DFT results

## Cs3Sc2AlSb3H3 (R3)
hybrid DFT (HSE06) results
ΔH_f: -0.53 eV per atom

## LaYInZn (F-43m)
DFT (r2SCAN) results
ΔH_f: -0.48 eV per atom

## orthorhombic Au₂Zn (Cmc2₁, no. 36)
r2SCAN+SOC results
ΔH_f: -0.15 eV per atom

## hexagonal Sr₃ZnAl₃Si₂ (P6̄2m, no. 189)
PBEsol+D3(BJ) results
ΔH_f: -0.34 eV per atom